| Crystal | Case | Method | Remark | Result |
|---|---|---|---|---|
| a-HfO₂ (6.7 OH/nm²) | reaction [C7H17NO2Si]H* + Hf(NMe2)4 → [C7H17NO2Si]Hf(NMe2)3* + HNMe2 (Hf(NMe2)4 = tetrakis(dimethylamido)hafnium) at a full inhibitor layer of (3-aminopropyl)triethoxysilane (bound by APTES + H* → SiC7H18NO2* + C2H6O; 1.7 per nm²), 1.19 nm² periodic slab model | r2SCAN+rVV10 | not checked against measurements; one patch of a glass that a learned potential made | transition-state energy (relative to the separated reactants) -0.19 eV; activation barrier (from the adsorbed state) 0.73 eV; reaction energy (from the separated reactants to the adsorbed products) -0.75 eV; reaction energy (from the separated reactants to the separated products) -0.28 eV |
| bare ruthenium(0001) | reaction [C4H9S]* + HfCp2Me2 → Me* + [C4H9S]Hf(C5H5)2Me (HfCp2Me2 = bis(cyclopentadienyl)dimethylhafnium) at a full inhibitor layer of butanethiol (bound by BuSH → C4H9S* + ½ H2; 5.7 per nm²), 1.57 nm² periodic slab model | rev-vdW-DF2//r2SCAN+rVV10 | not checked against measurements; an inhibitor lifts off the surface, over an unknown barrier; from a constrained structure, not a true saddle | transition-state energy (relative to the separated reactants) 6.46 eV; activation barrier (from the adsorbed state) 6.94 eV |